Calculated properties

compound  symmetry  case  functional  mean density of states in a window of roughly ±0.4 eV centred on EF [states/eV per atom]
LaPtAs  P-6m2, no. 187  Hf_La, 1 of 12 replaced  DFT (PBEsol)  0.427